According to r2SCAN, hexagonal Pt3CrO8 in #186 has a K/G of 2.07, a longitudinal wave velocity of 5.09 km s⁻¹, a v_t of 2.76 km s⁻¹, an average speed of sound of 3.08 km s⁻¹, a Debye characteristic temperature of 405 K and a κ_L,min of 1.2 W/(m·K).

At the r²SCAN+rVV10 level, tetragonal Ag4TiTe4 in #121 shows an electron effective mass m_n* (density of states) of 3.1 mₑ, an electron effective density of states (Nc) at 300 K of 1.4e+20 cm^-3, an energy difference between the first and second conduction bands of 0.03 eV, an effective mass (holes) of 1.1 mₑ, a valence band DOS mass of 2.6 mₑ and an effective density of states in the valence band at 300 K of 1.1e+20 cm^-3.

According to r2SCAN, tetragonal BaPr2CuO5 in #127 has a shear elastic modulus of 63.0 GPa, a Young's modulus of 163 GPa, a ν of 0.29, a volumetric mass density of 6.96 g/cm^3, a bulk modulus of elasticity of 131 GPa and a universal anisotropy index A^U of 0.30.

At the r2SCAN level, rhombohedral Ti3Ta2Al2 in #166 shows a ρ × λ (worst axis) of 31.1 ×10⁻¹⁶ Ω m².

At the r2SCAN level, monoclinic Pt6AgB3 in #8 shows an ω_p of 3.86 eV, a Fermi-surface rms average of v_F of 5.05 ×10⁵ m/s, a ρλ of 18.1 ×10⁻¹⁶ Ω m², a minimum unscreened plasma frequency of 2.98 eV, a maximum plasma energy ħω_p of 4.43 eV and a ρλ product along the best axis of 13.9 ×10⁻¹⁶ Ω m².

According to r²SCAN+rVV10 shifted to the HSE06 gap, monoclinic AlBr3 in #14 has a direct optical absorption onset E_onset at 1 μm⁻¹ of 5.33 eV, a calculated onset–gap separation (E_onset − E_gap) of 0.12 eV, a direct optical absorption onset E_onset at 10 μm⁻¹ of 6.05 eV, an α at 589 nm (direct transitions only) of 0.00 per μm and an ideal solar conversion efficiency of a 0.5 micron thick PV cell without phonon-assisted absorption of 0.0 %.

At the r2SCAN level, tetragonal LaCoNiSi2 in #119 shows an ω_p of 4.53 eV, a Fermi-surface rms average of v_F of 5.34 ×10⁵ m/s, a ρλ of 13.6 ×10⁻¹⁶ Ω m², a minimum unscreened plasma frequency of 4.05 eV, a maximum plasma energy ħω_p of 5.36 eV and a ρλ product along the best axis of 9.87 ×10⁻¹⁶ Ω m².

At the r2SCAN level, rhombohedral NaYbS2 in #166 shows an abs(m_spin) on Yb (SOC) of 0.69 μ_B.

At the r²SCAN+rVV10 level, tetragonal BaSi2As2 in #105 shows an electron effective mass m_n* (density of states) of 1.1 mₑ, an electron effective density of states (Nc) at 300 K of 3e+19 cm^-3, an energy difference between the first and second conduction bands of 0.30 eV, an effective mass (holes) of 0.28 mₑ, a valence band DOS mass of 0.26 mₑ and an effective density of states in the valence band at 300 K of 3.4e+18 cm^-3.

According to r²SCAN+rVV10, triclinic C16H22Ce2O14P4 in #2 has a C 2p orbital occupancy per atom of 2.8, an occupied C 2p band centre relative to the VBM of -6.53 eV, a P 3p orbital occupancy per atom of 1.2, an occupied P 3p band centre relative to the VBM of -7.89 eV, an O 2p orbital occupancy per atom of 4.9 and an occupied O 2p band centre relative to the VBM of -5.85 eV.

According to r²SCAN+U, TiO in P-62m has an ω_p of 1.35 eV, a Fermi-surface rms average of v_F of 2.66 ×10⁵ m/s, a ρλ of 79.5 ×10⁻¹⁶ Ω m², a minimum unscreened plasma frequency of 1.28 eV, a maximum plasma energy ħω_p of 1.39 eV and a ρλ product along the best axis of 79.5 ×10⁻¹⁶ Ω m².

At the r2SCAN level, Ag2Sb3S6 in C2/m shows a width of the hyperbolic frequency range of 0.02 eV and an avg. Im ε_inter for λ from 800 to 2500 nm of 3.8.

According to r2SCAN, tetragonal CrNi2Pt in #119 has a ⟨V_Bader⟩(Cr) of 9.5 Å3, a ⟨V_Bader⟩(Ni) of 11.0 Å3 and a ⟨V_Bader⟩(Pt) of 17.7 Å3.

According to r2SCAN, tetragonal Ba2CuOsO6 in #139 has a nearest-neighbour Os–O distance of 1.90 angstrom, a nearest-neighbour Cu–O distance of 2.01 angstrom and a nearest-neighbour Ba–O distance of 2.80 angstrom.

At the r2SCAN level, orthorhombic KBi2CuS4 in #36 shows an average Bader charge of K of 0.84 e, an average Bader charge of Bi of 1.36 e, an average Bader charge of Cu of 0.47 e and an average Bader charge of S of -1.01 e.

According to r2SCAN, PrNdO2(CN2) in P3m1 (remark: 4f levels left out) has a formation energy relative to the convex hull of 1 meV per atom and a volumetric mass density of 5.31 g/cm^3.

At the r²SCAN+rVV10 level, tetragonal In4As3S in #121 shows an ω_p of 3.37 eV, a Fermi-surface rms average of v_F of 7.05 ×10⁵ m/s, a ρλ of 31.1 ×10⁻¹⁶ Ω m², a minimum unscreened plasma frequency of 3.12 eV, a maximum plasma energy ħω_p of 3.49 eV and a ρλ product along the best axis of 29.4 ×10⁻¹⁶ Ω m².

At the r2SCAN level, BaMgF6 in C2/m shows a saturation magnetization of 0.20 T.

According to r2SCAN, tetragonal Ca2CuIn8 in #123 has a Cu quadrupolar coupling magnitude of 1.46 MHz and a highest Cu NQR frequency of 0.732 MHz.

According to r²SCAN+U, orthorhombic Mg14AlCrO16 in #47 has a mean atomic volume of 9.4 Å3/atom.

According to r2SCAN, orthorhombic Pd6PtGa2 in #69 has a N_4d(E_F) of Pd in states/(eV·Pd atom) of 0.36, a N_5d(E_F) of Pt in states/(eV·Pt atom) of 0.59, a N_4s(E_F) of Ga in states/(eV·Ga atom) of 0.12 and a N_4p(E_F) of Ga in states/(eV·Ga atom) of 0.19.

According to r²SCAN+U+rVV10, trigonal CsYMnI6 in #149 has a calculated VBM–CBM gap of 3.21 eV.

At the r2SCAN level, monoclinic PbTi(PO4)2 in #15 shows a formation energy relative to the convex hull of 0.0 meV per atom, an atomisation energy per atom of 5.63 eV/atom, a volumetric mass density of 4.61 g/cm^3 and a ΔE_f with SOC of -2.519 eV/atom.

According to r²SCAN shifted to the HSE06 gap, AuIrS2 in P63/mmc has a calculated onset–gap separation (E_onset − E_gap) of 0.35 eV, a direct optical absorption onset E_onset at 10 μm⁻¹ of 2.45 eV, an α at 589 nm (direct transitions only) of 0.00 per μm and an ideal solar conversion efficiency of a 0.5 micron thick PV cell without phonon-assisted absorption of 11.7 %.